{"formula": "Al2GaBN4", "sg": "I-4", "xc": "DFT (PBEsol)", "bulk modulus [GPa]": 230}
{"formula": "Mo2Ba4S5O3", "sg": "C2/m", "xc": "PET-MAD-S 1.6 (machine-learned potential)", "bulk modulus [GPa]": 78}
{"formula": "Pt2Fe2V", "sg": "C2/m", "xc": "SevenNet-l3i5 (machine-learned potential)", "remark": "doubtful: it relaxed to a cell whose proportions differ from the given one's by over 8%", "bulk modulus [GPa]": 212}
{"formula": "CoCu5Al", "sg": "I4mm", "xc": "EAM (force field)", "bulk modulus [GPa]": 104}
{"formula": "Sn4Cu3CoAg2Ni6", "sg": "Cm", "xc": "PET-OMat-S (machine-learned potential)", "bulk modulus [GPa]": 131}
{"formula": "ZnCdMg2O4", "sg": "Cm", "xc": "MACE-MPA-0 (machine-learned potential)", "bulk modulus [GPa]": 102}
{"formula": "Bi3ScS6", "sg": "P21/m", "xc": "DFT (PBEsol)", "bulk modulus [GPa]": 47}
{"formula": "Ag4Au3Mg2", "sg": "C2/m", "xc": "DFT (PBEsol)", "bulk modulus [GPa]": 116}
{"formula": "RaAg2SnS4", "sg": "I222", "xc": "PET-MAD-S 1.6 (machine-learned potential)", "bulk modulus [GPa]": 34}
{"formula": "ZnCuOS", "sg": "P3m1", "xc": "MACE-MPA-0 (machine-learned potential)", "bulk modulus [GPa]": 72}
{"formula": "Ti5Co6Ni", "sg": "Immm", "xc": "EAM (force field)", "remark": "doubtful: it relaxed to a cell whose proportions differ from the given one's by over 8%", "bulk modulus [GPa]": 142}
{"formula": "rock-salt InN", "sg": "Fm-3m", "xc": "SevenNet-0 (machine-learned potential)", "bulk modulus [GPa]": 164, "measured": "bulk modulus = 170 GPa (rocksalt)"}
{"formula": "In7P6As", "sg": "R3m", "xc": "GFN1-xTB (tight binding)", "bulk modulus [GPa]": 66}
{"formula": "Al3PdCa3Ge2", "sg": "P-62m", "xc": "r2SCAN meta-GGA", "bulk modulus [GPa]": 71}
{"formula": "Ag2Au3Pt2", "sg": "C2/m", "xc": "EAM (force field)", "bulk modulus [GPa]": 162}
{"formula": "Pd3Te4", "sg": "R-3m", "xc": "PET-OMAD-S (machine-learned potential)", "bulk modulus [GPa]": 68}
{"formula": "Ru6WTi5", "sg": "Immm", "xc": "DFT (PBEsol)", "bulk modulus [GPa]": 248}
{"formula": "Ag2AsS3", "sg": "Imm2", "xc": "PET-OMAD-S (machine-learned potential)", "bulk modulus [GPa]": 57}
{"formula": "BaSb2O6", "sg": "P-31m", "xc": "HSE06 hybrid DFT", "bulk modulus [GPa]": 97}
{"formula": "Pb6Pt2SrBa", "sg": "Amm2", "xc": "DFT (PBEsol)", "bulk modulus [GPa]": 58}
{"formula": "ZnMgSi2Sb2As2", "sg": "C2", "xc": "HSE06 hybrid DFT", "bulk modulus [GPa]": 59}
{"formula": "RhCa2F8", "sg": "C2/m", "xc": "DFT (PBEsol)", "bulk modulus [GPa]": 68}
{"formula": "Ba2PdSn6", "sg": "P-3m1", "xc": "PET-OMAD-S (machine-learned potential)", "bulk modulus [GPa]": 41}
{"formula": "Al6In3B2C", "sg": "C2/m", "xc": "DFT (PBEsol)", "bulk modulus [GPa]": 69}